- K2ScInO4 in P-6m2, #187, +2% biaxial strain in the (0001) plane: DFT-r2SCAN (remark: doubtful) hole effective mass (harmonic mean over directions) 5.004 m_0
- ThTeF2 in Pmmn, #59: DFT-PBEsol (remark: doubtful) hole effective mass (harmonic mean over directions) 0.472 m_0
- Ca2LaInCu2Se6 in Pm, #6: DFT-r2SCAN (remark: doubtful) hole effective mass (harmonic mean over directions) 1.090 m_0
- Sr2SiO4 in I4/mmm, #139: BEEF-vdW hole effective mass (harmonic mean over directions) 1.253 m_0, Voigt–Reuss–Hill shear modulus 76.51 GPa, isotropic Young's modulus in the Voigt–Reuss–Hill (VRH) scheme 189.5 GPa, single-crystal elastic constant C11 194.7 GPa, single-crystal elastic constant C12 81.82 GPa
- Bi2Sb4SeTe8 in P3m1, #156: r2SCAN+D3(BJ) hole effective mass (harmonic mean over directions) 0.138 m_0
- Ba2LaTaO6 in C2/m, +1% uniaxial strain along [100]: DFT-r2SCAN (remark: doubtful) hole effective mass (harmonic mean over directions) 1.750 m_0
- ScGe2SbTe5 in P3m1, at 2 GPa: TASK (remark: doubtful: the gap is so narrow that the bands may be inverted) hole effective mass (harmonic mean over directions) 0.039 m_0
- S in P21/c, #14, at 2 GPa: rev-vdW-DF2 (remark: doubtful) hole effective mass (harmonic mean over directions) 1.248 m_0
- C2H4N4 in P21/c, #14: rVV10 hole effective mass (harmonic mean over directions) 5.138 m_0
- C10H8N2S in P-1, #2, at 4.5 GPa: DFT (LDA) hole effective mass (harmonic mean over directions) 2.631 m_0
- Ca2TeF2 in P-3m1, #164, -1% biaxial strain in the (11-20) plane: DFT-r2SCAN (remark: doubtful) hole effective mass (harmonic mean over directions) 0.626 m_0
- Ga4Al4Te3SeS4 in P3m1, #156, -1.5% uniaxial strain along [11-20]: r2SCAN+D3(BJ) (remark: doubtful) hole effective mass (harmonic mean over directions) 0.280 m_0
- CaIn2SrCl6 in R3, #146: DFT (LDA) (remark: doubtful) hole effective mass (harmonic mean over directions) 5.653 m_0
- Bi2CN2O2 in P-3m1, #164: DFT-PBEsol hole effective mass (harmonic mean over directions) 0.976 m_0
- SeO in Ama2: r2SCAN-L hole effective mass (harmonic mean over directions) 0.676 m_0
- MgIn2Se2Te2 in C2: DFT-r2SCAN (remark: doubtful) hole effective mass (harmonic mean over directions) 0.327 m_0
- GeGaPSe in P3m1, #156: r2SCAN+D3(BJ) hole effective mass (harmonic mean over directions) 0.255 m_0, Voigt–Reuss–Hill shear modulus 24.30 GPa, isotropic Young's modulus in the Voigt–Reuss–Hill (VRH) scheme 59.71 GPa, single-crystal elastic constant C11 132.3 GPa, single-crystal elastic constant C12 28.66 GPa
- WTe2 in P-6m2, #187, -1.5% biaxial strain in the (0001) plane: rev-vdW-DF2 (remark: doubtful: two programs disagree under rev-vdW-DF2) hole effective mass (harmonic mean over directions) 0.680 m_0
- CsKSn2As2 in P3m1, #156: DFT (LDA) hole effective mass (harmonic mean over directions) 0.263 m_0
- Mg2Cd5Se2Te5 in R3m, #160: DFT-PBEsol hole effective mass (harmonic mean over directions) 0.203 m_0
- Pb4SbBr5 in C2/m: DFT-r2SCAN hole effective mass (harmonic mean over directions) 0.244 m_0
- LiHfIrSn in F-43m, #216: DFT (LDA) hole effective mass (harmonic mean over directions) 0.633 m_0, Voigt–Reuss–Hill shear modulus 84.23 GPa, isotropic Young's modulus in the Voigt–Reuss–Hill (VRH) scheme 216.4 GPa, single-crystal elastic constant C11 238.2 GPa, single-crystal elastic constant C12 132.3 GPa
- Cs2Hg2Br2I3Cl in Pm, #6: SOGGA (remark: doubtful) hole effective mass (harmonic mean over directions) 2.044 m_0
- ordered PbSe0.8Te0.2 in P63/mmc, #194: DFT-PBEsol hole effective mass (harmonic mean over directions) 0.346 m_0, ΔE relative to the P3m1 configuration -0.870 meV atom⁻¹
- Al8P2As4BiSb in I-42m, #121, on the lattice of Ga8P2As4BiSb: DFT-PBEsol (remark: doubtful) hole effective mass (harmonic mean over directions) 0.356 m_0
- CTe2 in P42/mnm, at 1.5 GPa: r2SCAN+D3(BJ) hole effective mass (harmonic mean over directions) 0.354 m_0
- Ca2NF in Fd-3m, #227: DFT-PBEsol (remark: doubtful) hole effective mass (harmonic mean over directions) 2.930 m_0
- Al4BAs5 in I-4m2, #119: DFT-PBEsol hole effective mass (harmonic mean over directions) 0.231 m_0
- β-cristobalite SiO2 in I-42d, +6.75% shear strain between [100] and [001]: SG4 hole effective mass (harmonic mean over directions) 1.965 m_0, ΔE vs. the undeformed cell 6.110 meV atom⁻¹, shear stress σs 2.216 GPa
- Ba2SnI6 in R-3m, #166: DFT (LDA) (remark: doubtful) hole effective mass (harmonic mean over directions) 1.406 m_0
- HP1-SiS2, -1.2% uniaxial strain along [001]: vdW-DF-C09 hole effective mass (harmonic mean over directions) 1.244 m_0, ΔE vs. the undeformed cell 0.508 meV atom⁻¹, σ_uniaxial (tensile > 0) -0.600 GPa
- HgO in P3221, #154, +1.5% biaxial strain in the (10-10) plane, other dimensions held: r2SCAN-L (remark: doubtful) hole effective mass (harmonic mean over directions) 2.203 m_0